PbSiGe3C5 (R3m, no. 160) was studied in PET-OMat-S (machine-learned potential), where its energy of mixing from PbSi4C5 and PbGe4C5 in the R3m structure equals 11.65 meV/atom.